When a silicon dopant on an yttrium site complexed with a silicon dopant on an yttrium site (Si$_{Y}$–Si$_{Y}$) in bixbyite Y$_2$O$_3$ (charge +2, C1 symmetry, local vibrational mode: the 8th highest of 8) is calculated with r²SCAN (remark: its lab check passed, but had no case like this), the vibrational isotope shift Δν in the harmonic approximation with both Si atoms of the complex changed from ²⁸Si to ³⁰Si is -4.7 1/cm.